First-principles data

- sigma-5 (210)[001] symmetric tilt grain boundary in fcc Cu with S impurity, 1 solute atom per 0.86 nm²: RPBE (remark: only its sign in r2SCAN was checked against measurements) free-surface minus interface segregation energy per solute atom (Rice-Wang, negative = embrittling), with the most stable site on either fracture surface -1.25 eV
- amorphous InZnO_x (In/Zn = 1/3), In atom (with a share of the trapped electrons; neighbours O at 2.16, 2.19, 2.22 and 2.28 Å; nearest metal Zn at 2.77 Å; 1.89 Å from the defect) at an O vacancy (charge 0; the missing O was bonded to 2 In and 2 Zn; nearest metals Zn at 1.5 Å, In at 1.9 Å, In at 2.4 Å, Zn at 2.6 Å and Zn at 3.0 Å): LAK ΔSCF on r2SCAN geometries (remark: not checked against measurements; a learned potential made the glass; it may ionize in a larger cell; includes a lasting rearrangement of the glass) In 3d XPS binding energy shift vs. the mean over In atoms in the defect-free film -0.55 eV
- α-quartz SiO2 in P3221, Mg on Si's site next to a vacancy of O, charge -2: r²SCAN (remark: such values missed their lab check; the frozen core may make Si's shifts 10 to 20% too large) Si 2p binding energy shift relative to defect-free bulk in the initial-state approximation (single atom 2.0 Å from the defect centre) -3.17 eV, Si 2p binding energy shift relative to defect-free bulk in the initial-state approximation (single atom 3.3 Å from the defect centre) -2.55 eV, initial-state Si 2p ΔBE referenced to the defect-free host (1 atom, distance to defect center 3.6 Å, algebraic minimum over 2 nonequivalent sites at that distance) -2.55 eV, Si 2p BE shift vs. defect-free bulk in the initial-state approximation (single atom 3.6 Å from the defect centre, higher-valued of 2 environments at this distance) -2.46 eV, Si 2p binding energy shift relative to defect-free bulk in the initial-state approximation (single atom 4.1 Å from the defect centre) -1.47 eV
- tetragonal P42/nmc HfO2 with Ba substituting 3.12% of the cation sites and charge-compensating vacancies on 1.56% of the O sites, polar-phase (001) in-plane lattice, ε∥ = +1%, this phase in its lowest-energy epitaxial orientation, single quasirandom Hf31BaO63 supercell: r2SCAN+rVV10 (remark: the tetragonal cell is distorted, and is tetragonal only on average) Q_Bader(Ba), mean 1.55 e, Q_Bader(Hf), mean 2.73 e, Q_Bader(O), mean -1.37 e
- SiH2Cl2 adsorbed on Si-terminated TiSi(210) (axes b < c < a): optB88-vdW//rev-vdW-DF2 (remark: the same calculation in rev-vdW-DF2 missed its lab check on binding energies) harmonic-oscillator adsorption free energy at 10 Pa, 200 °C -0.18 eV, harmonic-oscillator adsorption free energy at 10 Pa, 300 °C 0.08 eV, harmonic-oscillator adsorption free energy at 10 Pa, 400 °C 0.34 eV
- neutral Kr atom interacting with a neutral Bi atom in vacuum, lowest state found, head-on (180° c.m. scattering), c.m. energies: scalar-relativistic LDA (remark: not checked against measurements) distance of closest approach at 300 eV 0.981 angstrom, distance of closest approach at 1000 eV 0.726 angstrom, distance of closest approach at 3000 eV 0.526 angstrom
- bare Si(100) in the p(2×2) buckled-dimer reconstruction, S atom (bonded to 2 O) of intact adsorbed SO2, at a coverage of 0.85/nm²: PBEsol ΔSCF on r2SCAN+rVV10 geometries (remark: its lab check passed, but had no case like this; less sure, as electrons probably drifted into a level that the hole pulls down) S 2p3/2 XPS binding energy referred to the vacuum level of the surface before adsorption and calibrated to a single measured peak 169.39 eV
- a-InGaZnO4 obtained at a quenching rate of 270 K ps⁻¹, O atom (bonded to 2 Ga and 1 Zn; 2.28 Å from the defect) at an O vacancy holding one H (charge -1; as H on metal; the missing O was bonded to 2 In, 1 Ga and 1 Zn; nearest metals In at 1.9 Å, Ga at 1.9 Å, Zn at 2.0 Å, In at 2.7 Å and Ga at 3.6 Å): LAK on r2SCAN geometries (remark: such values missed their lab check; a learned potential made the glass; it may ionize in a larger cell; metals trap two of the electrons, and in HSE06 such forms are almost never as stable as charge +1; the sign means little, as η is near 1) ¹⁷O NMR quadrupolar coupling parameter C_Q 4.36 MHz
- amorphous GaZnO_x (Ga/Zn = 2/1), nearest metal to an H on metal at an O vacancy holding one H (charge +1): HSE06 on r2SCAN geometries (remark: such values missed their lab check; a learned potential made the glass; some sites include a lasting rearrangement of the glass) mean absolute ⁷¹Ga quadrupolar coupling constant C_Q over 6 sites where that atom is Ga 19.4 MHz, ⁷¹Ga QCC magnitude (C_Q), min. of 6 sites where the metal is Ga 14.4 MHz, maximum absolute ⁷¹Ga quadrupolar coupling constant C_Q among 6 sites where that atom is Ga 21.7 MHz, SD (1σ) of absolute ⁷¹Ga C_Q values (6 Ga sites) 2.8 MHz
- F on O's site in amorphous In-Ga-Zn oxide (In:Ga:Zn = 10:1:1), at an O site originally bonded to In at 2.08 Å, Zn at 2.09 Å, In at 2.11 Å, In at 2.52 Å, Fermi level at the conduction band minimum, against ½F2 and ½O2: r²SCAN (remark: a learned potential made the glass; not checked against measurements; one site in one model; may include the glass's own relaxation) formation energy in charge state +1 -1.76 eV
- gaseous Ni(EtCp)⁺, triplet, cation of: (ethylcyclopentadienyl)nickel: r2SCAN-D4//ωB97X-D3(BJ) (remark: the singlet is spin-contaminated, so the true gap is probably about twice this; a ground state's spin is unsure) electronic energy difference (singlet minus triplet) 0.30 eV
- H_i near the pseudomorphic Si0.75Ge0.25/Si(001) interface, 4.1 Å into the Si from interface 1, bonded to 2 Si at charge +1, bonded to 1 Si at charge -1, Fermi level at the VBM of Si0.75Ge0.25, against H2 molecules: HISS (remark: one site in one model; not checked against measurements) defect formation energy in charge state 0 1.86 eV, defect formation energy in charge state -1 2.51 eV